Task: estimate the r²SCAN result for rhombohedral In7As2Bi5 (R3m) (on the lattice of In7As2Sb5).
Answer: ⟨dNN⟩ 2.747 Å and mean distance between the bismuth site and the 4 closest atoms 2.831 Å

Task: estimate the r²SCAN result for TiNiSi4 (P4/mmm) (+1.6% biaxial strain in the (100) plane, other dimensions held).
Answer: ⟨dNN⟩ 2.414 Å, minimum distance from Ni to its nearest neighbors 2.362 Å and longest Ni bond length in the first coordination shell 2.371 Å